Within harmonic transition-state theory on r²SCAN+rVV10//rev-vdW-DF2, MoBr3(a) → MoBr2(a) + Br(a) on the Mo(110) facet (remark: the same calculation in rev-vdW-DF2 missed its lab check on barriers; no saddle, as the path falls straight to the products; a reactant or product has no intact minimum; further bonds break past the saddle) is found to have a 300 °C reverse rate constant per site at unit coverages, log10(k/s⁻¹) of 8.4.
the reaction Ir(CH2CHCH2)3* → Ir(CH2CHCH2)2* + CH2CHCH2* on Al/Ir-terminated IrAl(110) was studied in harmonic transition-state theory on RPBE//rev-vdW-DF2 (remark: a bond is so stretched that an adsorbate may be little more than its pieces; only an estimate, as no saddle converged), where its 300 °C reverse rate constant per site at unit coverages, log10(k/s⁻¹) equals -10.5.
the loss of one H atom from adsorbed AlH2F to the Al/Rh-terminated RhAl(110) surface, leaving AlHF* and H* was studied in harmonic transition-state theory on r²SCAN+rVV10//rev-vdW-DF2 (remark: the same calculation in rev-vdW-DF2 missed its lab check on barriers; a bond is so stretched that an adsorbate may be little more than its pieces), where its 300 °C reverse rate constant per site at unit coverages, log10(k/s⁻¹) equals 11.9.
the reaction SiH4* + Cl* → SiH3* + HCl* on Si-terminated C54-TiSi2(111) precovered with 10.3 Cl per nm² (in-plane cell area 1.36 nm²) was studied in harmonic transition-state theory on optB88-vdW//rev-vdW-DF2 (remark: the same calculation in rev-vdW-DF2 missed its lab check on clean surfaces' barriers; the surface itself rearranges; the layer rearranges into a lower form than its reference; an adsorbed state may be short-lived; the layer has a lower arrangement that the search missed; the layer rearranges into a higher form than its reference, and a lower one may exist; may include a further rebuilding of the surface; a lower path may have been missed; only an estimate, as no saddle converged), where its 300 °C reverse rate constant per site at unit coverages, log10(k/s⁻¹) equals -0.8.
Within harmonic transition-state theory on RPBE//rev-vdW-DF2, SiH3N(C(CH3)(NCH3))(CH3)* → SiH2N(C(CH3)(NCH3))(CH3)* + H* on the Ru(0001) surface (remark: it probably has a faster way to split; no saddle, as the path falls straight to the products; a reactant or product has no intact minimum) is found to have a 300 °C reverse rate constant per site at unit coverages, log10(k/s⁻¹) of 7.1.
Mo(HCl)(NH)Cl3* → Mo(NH)Cl3* + HCl* on the Mo/N-terminated β-Mo2N(001) surface was studied in harmonic transition-state theory on RPBE//rev-vdW-DF2 (remark: the program warned about an electronic state; only an estimate, as no saddle converged), where its 300 °C reverse rate constant per site at unit coverages, log10(k/s⁻¹) equals 11.2.
Within harmonic transition-state theory on r²SCAN+rVV10//rev-vdW-DF2, the reaction N2* → 2 N* on Si-terminated hexagonal MoSi2(10-11) (remark: the same calculation in rev-vdW-DF2 missed its lab check on barriers) is found to have a 300 °C reverse rate constant per site at unit coverages, log10(k/s⁻¹) of -0.3 and a log10 γ at 300 °C, γ = reaction probability per gas-surface collision of -8.7.
H2O2(a) → OOH(a) + H(a) on the Rh(111) facet was studied in harmonic transition-state theory on r²SCAN+rVV10//rev-vdW-DF2 (remark: the same calculation in rev-vdW-DF2 missed its lab check on barriers; a bond is so stretched that an adsorbate may be little more than its pieces; only an estimate, as no saddle converged; the slab's lower magnetic state isn't used; further bonds break past the saddle), where its 300 °C reverse rate constant per site at unit coverages, log10(k/s⁻¹) equals 5.8.
dissociation of adsorbed SiH3OC(CH3)(CHC(CH3)(O)) into adsorbed SiH2OC(CH3)(CHC(CH3)(O)) and an adsorbed H atom on the Si-terminated (111) surface of NiSi2 was studied in harmonic transition-state theory on rev-vdW-DF2 (remark: this method missed its lab check on barriers), where its 300 °C reverse rate constant per site at unit coverages, log10(k/s⁻¹) equals 1.3 and its log10 γ at 300 °C, γ = reaction probability per gas-surface collision equals 0.0.
HBr* dissociation to Br* and H* on the Al-terminated Al3Ta(110) surface was studied in harmonic transition-state theory on r²SCAN+rVV10//rev-vdW-DF2 (remark: the same calculation in rev-vdW-DF2 missed its lab check on barriers; a lower minimum than the products' lies just after the saddle), where its 300 °C reverse rate constant per site at unit coverages, log10(k/s⁻¹) equals 0.8.
the reaction SiH2Cl2* → SiHCl2* + H* on Si-terminated CoSi2(111) precovered with 6.3 CH2CHCH2 per nm² (in-plane cell area 1.12 nm²) was studied in harmonic transition-state theory on r²SCAN+rVV10//rev-vdW-DF2 (remark: the same calculation in rev-vdW-DF2 missed its lab check on clean surfaces' barriers; the surface itself rearranges; an adsorbed state may be short-lived; the search may have missed a lower arrangement of the layer; the barrier may be too low, as DFT didn't follow the whole path; a lower path may have been missed), where its 300 °C reverse rate constant per site at unit coverages, log10(k/s⁻¹) equals 2.2.
the reaction CH2CCHC* → CH2C* + CHC* on Si-terminated PtSi(011) (axes b < a < c) was studied in harmonic transition-state theory on optB88-vdW//rev-vdW-DF2 (remark: the same calculation in rev-vdW-DF2 missed its lab check on barriers; the surface itself rearranges), where its 300 °C reverse rate constant per site at unit coverages, log10(k/s⁻¹) equals 5.4.
BO* dissociation to B* and O* on the Si-terminated TaSi2(10-12) surface was studied in harmonic transition-state theory on RPBE//rev-vdW-DF2 (remark: the surface itself rearranges), where its 300 °C reverse rate constant per site at unit coverages, log10(k/s⁻¹) equals 2.0.
the loss of one F atom from adsorbed SiF3N(CH3)2 to the Co/Si-terminated CoSi(100) surface, leaving SiF2N(CH3)2* and F* was studied in harmonic transition-state theory on RPBE//rev-vdW-DF2, where its 300 °C reverse rate constant per site at unit coverages, log10(k/s⁻¹) equals -1.8 and its log10 γ at 300 °C, γ = reaction probability per gas-surface collision equals -16.8.
the loss of one H atom from adsorbed CoH(PF3)3 to the Al/Co-terminated CoAl(110) surface, leaving Co(PF3)3* and H* was studied in harmonic transition-state theory on optB88-vdW//rev-vdW-DF2 (remark: the same calculation in rev-vdW-DF2 missed its lab check on barriers; the program warned about an electronic state; a reactant or product has no intact minimum), where its 300 °C reverse rate constant per site at unit coverages, log10(k/s⁻¹) equals 9.2.
Within harmonic transition-state theory on RPBE//rev-vdW-DF2, NH3* + O* → NH2* + OH* over the Al-terminated γ-TiAl (110) surface (remark: the surface itself rearranges) is found to have a 300 °C reverse rate constant per site at unit coverages, log10(k/s⁻¹) of 7.1.
CH2CNCH2(ads) → CH2N(ads) + CH2C(ads) on Al-terminated theta-CuAl2(001) was studied in harmonic transition-state theory on r²SCAN+rVV10//rev-vdW-DF2 (remark: the same calculation in rev-vdW-DF2 missed its lab check on barriers; the barrier may be too low, as DFT didn't follow the whole path), where its 300 °C reverse rate constant per site at unit coverages, log10(k/s⁻¹) equals 1.2.
ZnF2(a) → ZnF(a) + F(a) on the W(110) facet was studied in harmonic transition-state theory on r²SCAN+rVV10//rev-vdW-DF2 (remark: the same calculation in rev-vdW-DF2 missed its lab check on barriers; no saddle, as the path falls straight to the products), where its 300 °C reverse rate constant per site at unit coverages, log10(k/s⁻¹) equals 10.1 and its log10 γ at 300 °C, γ = reaction probability per gas-surface collision equals 0.0.
Within harmonic transition-state theory on RPBE//rev-vdW-DF2, the reaction Al(CH3CH(CH2)CH3)2(iPr-amd)* → Al(CH3CH(CH2)CH3)(iPr-amd)* + CH3CH(CH2)CH3* on Al/Ni-terminated NiAl(110) (iPr-amd: N,N'-diisopropylacetamidinate) is found to have a 300 °C reverse rate constant per site at unit coverages, log10(k/s⁻¹) of 3.4 and a log10 γ at 300 °C, γ = reaction probability per gas-surface collision of -24.5.
the surface reaction CH3C(CH2)CH3_ads → CH3CCH3_ads + CH2_ads on tetragonal WSi2(112), Si termination was studied in harmonic transition-state theory on rev-vdW-DF2 (remark: this method missed its lab check on barriers; the surface itself rearranges), where its 300 °C reverse rate constant per site at unit coverages, log10(k/s⁻¹) equals 2.6.
SiBr4* dissociation to SiBr3* + Br* over Si-terminated TiSi(210) (lattice constants b < c < a) was studied in harmonic transition-state theory on RPBE//rev-vdW-DF2 (remark: the saddle is mainly another motion than the bond's breaking), where its 300 °C reverse rate constant per site at unit coverages, log10(k/s⁻¹) equals -4.0 and its log10 γ at 300 °C, γ = reaction probability per gas-surface collision equals -8.5.
cyclo[C(CH2CH3)CH2CH2CH2CH]* → cyclo[C(CH2CH3)CH2CH2CHCH]* + H* on Ir(111) was studied in harmonic transition-state theory on RPBE//rev-vdW-DF2, where its 300 °C reverse rate constant per site at unit coverages, log10(k/s⁻¹) equals 6.1 and its log10 γ at 300 °C, γ = reaction probability per gas-surface collision equals -12.4.
NCCHO(a) → CHCN(a) + O(a) on the Cu(111) facet was studied in harmonic transition-state theory on RPBE//rev-vdW-DF2, where its 300 °C reverse rate constant per site at unit coverages, log10(k/s⁻¹) equals 3.7 and its log10 γ at 300 °C, γ = reaction probability per gas-surface collision equals -19.9.
Within harmonic transition-state theory on RPBE//rev-vdW-DF2, the reaction Ni(dmap)2* → Ni(CH3N(CH2)CH2CH(CH3)O)(dmap)* + H* on Ni(111) (dmap: 1-dimethylamino-2-propoxide) is found to have a 300 °C reverse rate constant per site at unit coverages, log10(k/s⁻¹) of 4.8 and a log10 γ at 300 °C, γ = reaction probability per gas-surface collision of -16.2.
Within harmonic transition-state theory on optB88-vdW//rev-vdW-DF2, CNH* → NH* + C* on Ni/Si-terminated NiSi(111) (remark: the same calculation in rev-vdW-DF2 missed its lab check on barriers; the surface itself rearranges) is found to have a 300 °C reverse rate constant per site at unit coverages, log10(k/s⁻¹) of -2.8.
Within harmonic transition-state theory on rev-vdW-DF2, the reaction Ti(N(CH3)2)* + H* → Ti* + HN(CH3)2* on Al-terminated Al3Ti(110) (remark: this method missed its lab check on barriers) is found to have a 300 °C reverse rate constant per site at unit coverages, log10(k/s⁻¹) of 6.3.